compound; system; theory; remark; result
Si(111), with one H on each top Si atom; "etch step F2(g) → F (on a further H) + F (on a further Si), with the surface's Si-H parted, which frees HF (the first reaction of F2 near the Si-Si back bond of (*Si)SiF3; once the site has reacted with 2 HF), 1.15 nm² cell"; r2SCAN+rVV10; "this method missed its lab check on barriers; another bond may react more easily; no saddle was found"; E_TS − E_IS 0.00 eV
α-cristobalite SiO2(101) with 4.9 single silanols per nm²; "reaction O-GaMe2* → O-Ga(CH2)* + CH4 (hydrogen transfer between ligands; following O-H* + GaMe3 → O-GaMe2* + CH4; the grafted Ga is bonded to one O and one OH of the surface), 1.63 nm² cell"; HSE06-D3(BJ)//r2SCAN+rVV10; "not checked against measurements; a lower path may exist"; energy barrier 3.77 eV
otherwise H-covered Si(001)-2×1, with its top two layers of Ge; reaction B2H6(g) → BH3* + BH3(g) (dissociative adsorption) at the two atoms of one dimer (bare Ge and bare Ge), 2.36 nm² surface cell; RPBE//r2SCAN+rVV10; "r2SCAN+rVV10 missed its lab check on barriers; a lower path may exist; the products lie above the transition state; the saddle covers only part of the step"; "activation energy from the adsorbed state 0.52 eV; relative energy of the transition state (zero = separated reactants) 0.73 eV; max(E_j − E_i) over all states i and later states j of the reaction path, including the desorbed state 1.06 eV"
non-crystalline HfO2 with 6.7 F atoms per square nanometre; ligand transfer F* + In(CH3)3 → CH3* + InF(CH3)2, which hands CH3 to a top Hf atom (originally bonded to 5 F and 1 O), 1.19 nm² surface cell; RPBE//r2SCAN+rVV10; "r2SCAN+rVV10 missed its lab check on barriers; a higher saddle may lie on the way; a lower path may exist; one patch of a glass that a learned potential made; the barrier may be largely the molecule's release from another site; the surface is metastable, as it has a lower form"; "activation energy from the adsorbed state 0.57 eV; apparent activation barrier relative to the separated reactants 0.78 eV; E_a,rev (from the adsorbed products) 0.12 eV"
amorphous Si3N4, surface groups: 4.3 NH2/nm² + 4.3 NH/nm²; reaction aniline → NHPh* + H* (by N-H scission, opening one of the surface's Si-N bonds), 1.16 nm² supercell; r2SCAN+rVV10; "this method missed its lab check on barriers; its edge-sharing tetrahedra may be unusually reactive; one patch of a glass that a learned potential made; the adsorbed and transition states count from slightly different forms of the surface; the slab has a lower form"; activation barrier from the adsorbed state 1.58 eV
H-covered Ge(110); "reaction GeH4(g) + H* → GeH3* + H2(g) (exchange with a surface group; the molecule's Ge atom gives one of its own H atoms to the leaving group, and takes the surface's) at a surface Ge atom, 1.36 nm² cell"; HSE06-D3(BJ)//r2SCAN+rVV10; "not checked against measurements; the saddle covers only part of the step"; "activation energy from the adsorbed state 2.14 eV; relative energy of the transition state (zero = separated reactants) 1.92 eV; activation energy of the reverse reaction starting from the adsorbed products 2.45 eV; max(E_j − E_i) over all states i and later states j of the reaction path, including the desorbed state 2.14 eV"
4H-SiC(0001) with one OH bonded to every surface silicon atom; etch step (*C)3Si(OH) + HBr(g) → (*C)2SiBr(OH) + *CH (HBr breaking the Si-C back bond), 0.98 nm² surface cell; RPBE//r2SCAN+rVV10; "r2SCAN+rVV10 missed its lab check on barriers; on the hexagonally stacked one of this polytype's two terraces"; "activation energy from the adsorbed state 4.23 eV; transition state energy E_TS referenced to the free reactants 4.27 eV; backward barrier from a reaction intermediate 0.90 eV; effective barrier (largest energy rise from an earlier to a later state along the pathway) 4.27 eV"
Al(111) surface, no adsorbates or surface termination groups; reaction MoCl5 → MoCl4* + Cl* (dissociative adsorption), 1.10 nm² surface cell; rev-vdW-DF2//r2SCAN+rVV10; r2SCAN+rVV10 missed its lab check on barriers; "activation energy from the adsorbed state 0.06 eV; relative energy of the transition state (zero = separated reactants) -3.39 eV; reverse barrier 0.60 eV"
hydroxylated monoclinic ZrO2(-111), with 4.5 bridging OH per nm²; reaction O-H* + Mo(NtBu)2(NMe2)2 → O-Mo(NtBu)(NHtBu)(NMe2)2* (Mo(NtBu)2(NMe2)2 = bis(tert-butylimido)bis(dimethylamido)molybdenum), 1.33 nm² cell; r2SCAN+rVV10; "this method missed its lab check on barriers; includes a rearrangement of the surface"; activation barrier from the adsorbed state 0.32 eV